First-principles data

- gas-phase dissociation Mg(vinyl)2 → Mg(vinyl) + C2H3: B2GP-PLYP-D3(BJ)//ωB97X-D3(BJ) (remark: not checked against measurements) BDE at 0 K 3.04 eV
- dissociation of gaseous NiPr<sub>2</sub> into CH<sub>3</sub>CHNCH(CH<sub>3</sub>)<sub>2</sub> and CH<sub>3</sub>, parent molecule: diisopropylaminyl radical: r2SCAN-D4//ωB97X-D3(BJ) (remark: not checked against measurements) BDE at 0 K 0.79 eV
- cleavage of the CHF<sub>2</sub>CF<sub>2</sub>CH<sub>2</sub>–F bond in gas-phase CHF<sub>2</sub>CF<sub>2</sub>CH<sub>2</sub>F, parent molecule: 1,1,2,2,3-pentafluoropropane: PBE0-D3(BJ)//ωB97X-D3(BJ) (remark: not checked against measurements) BDE at 0 K 4.55 eV
- cleavage of the SiF<sub>2</sub>(NH<sub>3</sub>)–F bond in gas-phase SiF<sub>3</sub>(NH<sub>3</sub>): PBE0-D3(BJ)//ωB97X-D3(BJ) (remark: not checked against measurements) BDE at 0 K 4.27 eV
- cleavage of the ZrCl<sub>2</sub>I–Cl bond in gas-phase ZrCl<sub>3</sub>I: ωB97M-V//ωB97X-D3(BJ) (remark: not checked against measurements) BDE at 0 K 4.83 eV
- gas-phase dissociation C5F10O → i-C3F7 + CF3CO, parent molecule: perfluoro(3-methyl-2-butanone): ωB97M-V//ωB97X-D3(BJ) (remark: not checked against measurements) BDE at 0 K 3.31 eV
- cleavage of the RhF<sub>4</sub>–F bond in gas-phase RhF<sub>5</sub>: B2GP-PLYP-D3(BJ)//ωB97X-D3(BJ) (remark: not checked against measurements) BDE at 0 K 1.49 eV
- splitting of a free [AlH<sub>3</sub>]2 molecule into two separate AlH<sub>3</sub> monomers: ωB97M-V//ωB97X-D3(BJ) (remark: not checked against measurements) BDE at 0 K 1.39 eV
- gas-phase dissociation Ir(hfac)(C2H4)2 → Ir(hfac)(C2H4) + C2H4, hfac: hexafluoroacetylacetonato: r2SCAN-D4//ωB97X-D3(BJ) (remark: not checked against measurements) BDE at 0 K 2.47 eV
- cleavage of the SnCl–Cl bond in gas-phase SnCl<sub>2</sub>: r2SCAN-D4//ωB97X-D3(BJ) (remark: not checked against measurements) BDE at 0 K 3.97 eV
- the gas-phase dissociation TaH2F3 → TaH2F2 + F: PBE0-D3(BJ)//ωB97X-D3(BJ) (remark: not checked against measurements) BDE at 0 K 5.68 eV
- gas-phase dissociation Si(nBu)F2 → SiF2 + nBu: PBE0-D3(BJ)//ωB97X-D3(BJ) (remark: not checked against measurements) BDE at 0 K 1.78 eV
- dissociation of gaseous IrF(CO)<sub>2</sub> into IrF(CO) and CO: r2SCAN-D4//ωB97X-D3(BJ) (remark: not checked against measurements; includes a large, rough spin-orbit shift) BDE at 0 K 2.91 eV
- the gas-phase dissociation GaF2Cl → GaF2 + Cl: r2SCAN-D4//ωB97X-D3(BJ) (remark: not checked against measurements) BDE at 0 K 4.06 eV
- gas-phase dissociation As(tBu) → As + tBu: CCSD(T)//ωB97X-D3(BJ) (remark: not checked against measurements) BDE at 0 K 2.01 eV
- gas-phase dissociation SiEtF → SiEt + F: r2SCAN-D4//ωB97X-D3(BJ) (remark: not checked against measurements) BDE at 0 K 6.19 eV